When monoclinic BrISe2 (C2/c) is calculated with r2SCAN+rVV10, the electron mass within layers is 0.17 m_e, the electron density of states mass is 0.56 m_e, the effective density of conduction states at 300 K is 1e+19 per cm³, the distance to the next conduction band is 0.90 eV, the hole mass is 0.38 m_e and the hole mass within layers is 0.25 m_e.